* P substituting for Co at the Σ5 (310)[001] symmetric tilt grain boundary in fluorite CoSi2, GB solute coverage = 1.12 atoms nm⁻²: r2SCAN meta-GGA (remark: not checked against measurements; a lower structure may exist) segregation energy from the same sort of site in bulk CoSi₂ (negative if bound) at the most stable site -0.59 eV